Task: estimate the GGA-PBEsol result for C2Hf3N2V (P4mm).
Answer: elastic stiffness constant C33 570.0 GPa, elastic stiffness constant C44 152.2 GPa, VRH Poisson's ratio 0.216, vL (polycrystal) 6.483 km/s, transverse wave speed cT in a polycrystalline solid 3.903 km/s and elastic-constant Debye temperature TD 574.2 K

Task: estimate the HSE06 result for AlPd6Ta (P4/mmm).
Answer: elastic stiffness constant C33 287.4 GPa, elastic stiffness constant C44 112.3 GPa, VRH Poisson's ratio 0.293, vL (polycrystal) 5.238 km/s, transverse wave speed cT in a polycrystalline solid 2.837 km/s and elastic-constant Debye temperature TD 383.8 K

Q: What does GGA-PBEsol give for CNbRuTi (P-6m2)?
A: The elastic stiffness constant C33 is 437.2 GPa, the elastic stiffness constant C44 is 48.93 GPa, the VRH Poisson's ratio is 0.337, the vL (polycrystal) is 6.593 km/s, the transverse wave speed cT in a polycrystalline solid is 3.268 km/s and the elastic-constant Debye temperature TD is 465.7 K.

Task: estimate the GGA-PBEsol result for Al3AuNi4 (P4/mmm).
Answer: elastic stiffness constant C33 213.5 GPa, elastic stiffness constant C44 119.1 GPa and VRH Poisson's ratio 0.348

Q: What does GGA-PBEsol give for Al3RuZr2 (R-3m)?
A: The elastic stiffness constant C33 is 266.3 GPa, the elastic stiffness constant C44 is 84.79 GPa, the intraband plasma frequency ωp (isotropic average) is 3.218 eV, the basal-plane Drude plasma energy ħω_p is 2.730 eV, the unscreened plasma frequency along c is 4.020 eV and the direction-averaged ρλ is 13.67 10⁻¹⁶ Ω m².

Q: What does HSE06 give for Ba2Cd2Sr (P-3m1)?
A: The elastic stiffness constant C33 is 20.82 GPa, the elastic stiffness constant C44 is 10.29 GPa, the VRH Poisson's ratio is 0.254, the vL (polycrystal) is 2.400 km/s, the transverse wave speed cT in a polycrystalline solid is 1.379 km/s and the elastic-constant Debye temperature TD is 129.0 K.

Task: estimate the HSE06 result for AlCaLa2O (P4/mmm).
Answer: elastic stiffness constant C33 100.2 GPa, elastic stiffness constant C44 50.40 GPa, VRH Poisson's ratio 0.232, vL (polycrystal) 5.012 km/s, transverse wave speed cT in a polycrystalline solid 2.960 km/s and elastic-constant Debye temperature TD 335.9 K

Task: estimate the GGA-PBEsol result for Ge2Ir2MgY (P-3m1).
Answer: elastic stiffness constant C33 169.5 GPa, elastic stiffness constant C44 56.46 GPa, VRH Poisson's ratio 0.306, vL (polycrystal) 4.414 km/s, transverse wave speed cT in a polycrystalline solid 2.332 km/s and elastic-constant Debye temperature TD 300.9 K

Q: What does GGA-PBEsol give for Al3IrNiRu (P3m1)?
A: The elastic stiffness constant C33 is 395.2 GPa, the elastic stiffness constant C44 is 74.86 GPa, the intraband plasma frequency ωp (isotropic average) is 4.613 eV, the basal-plane Drude plasma energy ħω_p is 4.623 eV, the unscreened plasma frequency along c is 4.593 eV and the direction-averaged ρλ is 13.55 10⁻¹⁶ Ω m².

Task: estimate the GGA-PBEsol result for AlLiSe2 (P-4m2).
Answer: elastic stiffness constant C33 56.28 GPa, elastic stiffness constant C44 16.35 GPa, VRH Poisson's ratio 0.324, vL (polycrystal) 4.286 km/s, transverse wave speed cT in a polycrystalline solid 2.186 km/s and elastic-constant Debye temperature TD 257.9 K

Task: estimate the HSE06 result for CdSc2 (P63/mmc).
Answer: elastic stiffness constant C33 142.8 GPa, elastic stiffness constant C44 51.38 GPa, VRH Poisson's ratio 0.210, vL (polycrystal) 5.243 km/s, transverse wave speed cT in a polycrystalline solid 3.178 km/s and elastic-constant Debye temperature TD 368.0 K

Task: estimate the GGA-PBEsol result for Cu2NbSi4Zr (P4mm).
Answer: elastic stiffness constant C33 236.6 GPa, elastic stiffness constant C44 131.0 GPa, VRH Poisson's ratio 0.223, vL (polycrystal) 7.063 km/s, transverse wave speed cT in a polycrystalline solid 4.217 km/s and elastic-constant Debye temperature TD 570.9 K

Q: What does GGA-PBEsol give for HfNbO4 (I-4m2)?
A: The elastic stiffness constant C33 is 159.8 GPa, the elastic stiffness constant C44 is 19.49 GPa, the VRH Poisson's ratio is 0.424, the vL (polycrystal) is 5.612 km/s, the transverse wave speed cT in a polycrystalline solid is 2.040 km/s and the elastic-constant Debye temperature TD is 289.7 K.

Task: estimate the GGA-PBEsol result for MgY2B6 (P6/mmm).
Answer: elastic stiffness constant C33 331.1 GPa, elastic stiffness constant C44 132.6 GPa, VRH Poisson's ratio 0.157, vL (polycrystal) 9.000 km/s, transverse wave speed cT in a polycrystalline solid 5.744 km/s and elastic-constant Debye temperature TD 841.2 K

Task: estimate the GGA-PBEsol result for Ag2Pd3Sn2 (R3m).
Answer: elastic stiffness constant C33 179.2 GPa, elastic stiffness constant C44 24.77 GPa, VRH Poisson's ratio 0.396, vL (polycrystal) 4.020 km/s, transverse wave speed cT in a polycrystalline solid 1.668 km/s and elastic-constant Debye temperature TD 215.0 K

Q: What does GGA-PBEsol give for AlCa3N3 (P4/mmm)?
A: The elastic stiffness constant C33 is 148.1 GPa, the elastic stiffness constant C44 is 33.92 GPa, the VRH Poisson's ratio is 0.269, the vL (polycrystal) is 6.950 km/s, the transverse wave speed cT in a polycrystalline solid is 3.909 km/s and the elastic-constant Debye temperature TD is 515.9 K.

Q: What does GGA-PBEsol give for PSi2Ti6 (P-62m)?
A: The elastic stiffness constant C33 is 224.2 GPa, the elastic stiffness constant C44 is 106.5 GPa, the VRH Poisson's ratio is 0.253, the vL (polycrystal) is 7.812 km/s, the transverse wave speed cT in a polycrystalline solid is 4.492 km/s and the elastic-constant Debye temperature TD is 602.9 K.

Task: estimate the GGA-PBEsol result for KLiO (I4/mmm).
Answer: elastic stiffness constant C33 55.84 GPa, elastic stiffness constant C44 5.44 GPa, VRH Poisson's ratio 0.349, vL (polycrystal) 4.932 km/s, transverse wave speed cT in a polycrystalline solid 2.374 km/s and elastic-constant Debye temperature TD 295.6 K

Q: What does GGA-PBEsol give for Ir2ZnAl (P4/mmm)?
A: The elastic stiffness constant C33 is 364.5 GPa, the elastic stiffness constant C44 is 137.1 GPa, the intraband plasma frequency ωp (isotropic average) is 6.714 eV, the basal-plane Drude plasma energy ħω_p is 6.901 eV, the unscreened plasma frequency along c is 6.325 eV and the direction-averaged ρλ is 11.11 10⁻¹⁶ Ω m².

Task: estimate the GGA-PBEsol result for AlB8Sc3 (P6/mmm).
Answer: elastic stiffness constant C33 401.9 GPa, elastic stiffness constant C44 153.3 GPa, highest zone-center phonon frequency of the computed cell 862.5 cm-1, formation energy referenced to the P6/mmm phases of ScB2 and AlB2 -17.50 meV atom⁻¹, VRH Poisson's ratio 0.147 and vL (polycrystal) 11.13 km/s

Q: What does rev-vdW-DF2 give for Ga2MgSe4 (R-3m)?
A: The elastic stiffness constant C33 is 44.06 GPa, the elastic stiffness constant C44 is 12.24 GPa and the VRH Poisson's ratio is 0.269.

Q: What does r²SCAN give for BiCa2HgN (P4/mmm)?
A: The elastic stiffness constant C33 is 103.3 GPa, the elastic stiffness constant C44 is 39.00 GPa, the VRH Poisson's ratio is 0.271, the vL (polycrystal) is 3.799 km/s, the transverse wave speed cT in a polycrystalline solid is 2.129 km/s and the elastic-constant Debye temperature TD is 250.4 K.

Q: What does GGA-PBEsol give for Ag2CaP2Sr (P-3m1)?
A: The elastic stiffness constant C33 is 79.71 GPa, the elastic stiffness constant C44 is 34.85 GPa, the VRH Poisson's ratio is 0.251, the vL (polycrystal) is 4.783 km/s, the transverse wave speed cT in a polycrystalline solid is 2.759 km/s and the elastic-constant Debye temperature TD is 329.1 K.

Task: estimate the HSE06 result for Al3CoRu2 (P4/mmm).
Answer: elastic stiffness constant C33 392.6 GPa, elastic stiffness constant C44 130.9 GPa, VRH Poisson's ratio 0.243, vL (polycrystal) 7.196 km/s, transverse wave speed cT in a polycrystalline solid 4.194 km/s and elastic-constant Debye temperature TD 596.1 K

Q: What does GGA-PBEsol give for Al2CaSe4 (I422)?
A: The elastic stiffness constant C33 is 117.6 GPa, the elastic stiffness constant C44 is 24.38 GPa, the VRH Poisson's ratio is 0.264, the vL (polycrystal) is 4.071 km/s, the transverse wave speed cT in a polycrystalline solid is 2.307 km/s and the elastic-constant Debye temperature TD is 263.7 K.

Q: What does GGA-PBEsol give for Cd2HgZn3Se6 (P3m1)?
A: The elastic stiffness constant C33 is 102.3 GPa, the elastic stiffness constant C44 is 17.13 GPa, the VRH Poisson's ratio is 0.343, the vL (polycrystal) is 3.716 km/s, the transverse wave speed cT in a polycrystalline solid is 1.816 km/s and the elastic-constant Debye temperature TD is 207.0 K.

Q: What does GGA-PBEsol give for Al2Ni4YZr (P-6m2)?
A: The elastic stiffness constant C33 is 175.3 GPa, the elastic stiffness constant C44 is 48.99 GPa, the VRH Poisson's ratio is 0.317, the vL (polycrystal) is 5.559 km/s, the transverse wave speed cT in a polycrystalline solid is 2.879 km/s and the elastic-constant Debye temperature TD is 388.2 K.

Q: What does GGA-PBEsol give for TiNiP (P63/mmc)?
A: The elastic stiffness constant C33 is 200.8 GPa, the elastic stiffness constant C44 is 88.08 GPa, the intraband plasma frequency ωp (isotropic average) is 3.777 eV, the basal-plane Drude plasma energy ħω_p is 3.351 eV, the unscreened plasma frequency along c is 4.509 eV and the direction-averaged ρλ is 10.10 10⁻¹⁶ Ω m².

Q: What does GGA-PBEsol give for Al2Ru5Ta2Ti (P4/mmm)?
A: The elastic stiffness constant C33 is 426.8 GPa, the elastic stiffness constant C44 is 104.2 GPa, the VRH Poisson's ratio is 0.284, the vL (polycrystal) is 5.967 km/s, the transverse wave speed cT in a polycrystalline solid is 3.277 km/s and the elastic-constant Debye temperature TD is 447.4 K.

Task: estimate the HSE06 result for BaFeP2Rh (I-4m2).
Answer: elastic stiffness constant C33 131.9 GPa, elastic stiffness constant C44 44.72 GPa, VRH Poisson's ratio 0.240, vL (polycrystal) 5.342 km/s, transverse wave speed cT in a polycrystalline solid 3.126 km/s and elastic-constant Debye temperature TD 389.6 K

Task: estimate the HISS result for AuO2Rb5Te (P4/mmm).
Answer: elastic stiffness constant C33 49.17 GPa, elastic stiffness constant C44 7.35 GPa, VRH Poisson's ratio 0.303, vL (polycrystal) 2.912 km/s, transverse wave speed cT in a polycrystalline solid 1.548 km/s and elastic-constant Debye temperature TD 159.4 K

Q: What does HSE06 give for Cd2Cu2SiGe (P-6m2)?
A: The elastic stiffness constant C33 is 91.69 GPa, the elastic stiffness constant C44 is 10.78 GPa and the VRH Poisson's ratio is 0.365.